With LDA, we obtain for trigonal VMoN2 (space group P-3m1, #164) a DOS within ~0.4 eV of EF of 0.460 states/eV per atom.

Calculations on the tetragonal TiNb2CN2(110) surface (space group I4mm, #107) (6.6 Å thin film) with PBE yield a DOS within ~0.2 eV of EF of 0.438 states/eV per atom.

With LAK, we obtain for the aragonite-type strontium carbonate(001) surface (4.2 Å thin film) an ionization potential of 5.3 eV.

Calculations on Sc2TaNbO8 (space group C222) with PBEsol (remark: doubtful: the cell and its end members may not have kept one structure) yield an energy of mixing ΔE_mix (reference states: ScTaO4 and ScNbO4, both in space group I-4m2) of 0.307 meV/atom.

Calculations on tetragonal germanium disulfide (GeS2) (space group P42/nmc, #137) with HSE06@PBE yield a computed minimum direct band gap of 2.293 eV.

Calculations on monoclinic Y4TaSbNb2O16 (space group C2, #5) with PBEsol yield an energy of mixing ΔE_mix (reference states: Y2TaNbO8 and Y2SbNbO8, both in space group C2) of -0.887 meV/atom.

Calculations on mercury replacing gold in cubic Y3Au3Sb4 (space group I-43d, #220) (with 8.33% mercury) with r2SCAN yield a unit cell dimension a of 9.927 Å, an average distance from the dopant site to its 8 nearest neighbors of 2.991 Å and an atomic volume change ΔΩ/Ω0 of 0.650 %.

Calculations on Co9Cu (space group Amm2) with LDA yield a magnetization M of 1.4 Bohr magnetons per atom.

In the lab, bulk MoN (phase not stated) shows a band gap of 0 eV (a metal, no gap). Calculations on the (10-10) face of hexagonal molybdenum mononitride (MoN) (space group P63/mmc, #194) (7.4 Å thin film) with r2SCAN+rVV10 yield a computed band gap of 0.0 eV.

With PBE+D3(BJ), we obtain for monoclinic NbMoS4 (space group Cm, #8) a mean spacing of neighbouring layers of 5.831 Å.

With PBE, we obtain for the (11-20) surface of Al2NP (space group P3m1) (12.2 Å film) a surface energy σ of 0.1 J/m².

Calculations on As substituting for Te in Ga2TeSe (space group P-6m2) (1 in 8) with PBE+D3(BJ) yield a unit cell dimension a of 3.934 Å, a cell parameter along the c axis of 15.89 Å, an average distance from the dopant site to its 3 nearest neighbors of 2.430 Å and an atomic volume change ΔΩ/Ω0 of -2.238 %.

With LDA, we obtain for a sheet of BiSbSTe2 (space group R3m) (2 layers) a computed band gap of 0.4 eV.

Calculations on rhombohedral ordered Cd0.5Zn0.5Te (space group R3m, #160) with HSE06@PBE yield a computed band gap of 1.3 eV.

With MACE-MPA-0 (machine-learned potential), we obtain for lead replacing zirconium (site 2 of 2) in monoclinic HfZr2TiN4 (space group P2/m, #10) (1 of 8 replaced) a substitutional energy of 6.7 eV.

Calculations on a 2D sheet of monoclinic ordered SnS0.5Se1.5 (space group P21/m, #11) (2-layer) with PET-OMAD-S+D3(BJ) (machine-learned potential) yield a cleavage energy of 0.6 J/m².

Calculations on Ti substituting for Al in MgScAlO4 (space group R3m) (under +0.5% of biaxial strain in the (0001) plane (on the ordered crystal's own axes), 1 in 4) with PBE0 (remark: doubtful) yield a cell spin magnetic moment of 1 Bohr magnetons.

With PBE, we obtain for a neutral titanium-on-tungsten antisite defect in tetragonal TiWAl6 (space group P4/mmm, #123) (32-atom cell, chemical potentials of the pure elements) an energy of formation of -1.2 eV.

Calculations on the tetragonal ordered PbS0.8Se0.2(110) surface (space group I4/mmm, #139) (8.8 Å thin film) with LDA yield an E_vac − E_CBM of 3.9 eV.

Calculations on the orthorhombic ordered Ta0.5Nb0.5N(100) surface (space group Imm2, #44) (7.2 Å thin film) with LDA yield a computed band gap of 0.0 eV.

Calculations on the (11-20) surface of ScAlN2 (space group R3m) (9.7 Å film) with HSEsol yield an ionization potential of 4.9 eV.

Calculations on a neutral Si vacancy (4-fold site) in GeSi2N4 (space group R3m) (28-atom cell) with PBE yield a computed largest gap near EF of 2.172 eV and a computed ε(lowest unoccupied) − ε(highest occupied) of 0.000 eV.

Experiment gives LaIr3B2 (P6/mmm) a band gap of 0 eV (CaCu5 type (hP6), a metal, no gap). With PBEsol, we obtain for hexagonal LaIr3B2 (space group P6/mmm, #191) a computed band gap of 0.0 eV.

With PBE, we obtain for the (110) face of orthorhombic chromium tetraboride (CrB4) (space group Immm, #71) (9.6 Å thin film) (remark: doubtful) a DOS within ~0.2 eV of EF of 0.324 states/eV per atom.